Computed values

tetragonal In2Ni2CoSc5 (space group P4/mbm, no. 127); r2SCAN meta-GGA; net spin moment: 0.00 Bohr magnetons per atom
monoclinic CoCa2BaF8 (space group P2/m, no. 10); r2SCAN+U; net spin moment: 0.00 Bohr magnetons per atom
NaNpF4 (space group I41/amd); r2SCAN+U; net spin moment: 0.00 Bohr magnetons per atom
cubic Co4TiZr (space group F-43m, no. 216); r2SCAN meta-GGA; net spin moment: 0.68 Bohr magnetons per atom
triclinic OsCl2F3 (space group P-1, no. 2); r2SCAN+rVV10; net spin moment: 0.00 Bohr magnetons per atom
tetragonal Ni11Ge2Te4 (space group P4mm, no. 99); r2SCAN+rVV10; net spin moment: 0.02 Bohr magnetons per atom
monoclinic Ir2RhFe (space group C2/m, no. 12); r2SCAN meta-GGA; net spin moment: 0.00 Bohr magnetons per atom
rhombohedral GaCo8Sc3 (space group R3m, no. 160); r2SCAN meta-GGA; net spin moment: 0.91 Bohr magnetons per atom
triclinic C7H12ClCuN5O6 (space group P-1, no. 2); r2SCAN+rVV10; net spin moment: 0.03 Bohr magnetons per atom
Ruddlesden-Popper Mn2K3F7; r2SCAN+U; net spin moment: 0.00 Bohr magnetons per atom
monoclinic NbNiLi4O6 (space group C2, no. 5); r2SCAN+U; net spin moment: 0.00 Bohr magnetons per atom
hexagonal IrFe3 (space group P63/mmc, no. 194); r2SCAN meta-GGA; net spin moment: 0.00 Bohr magnetons per atom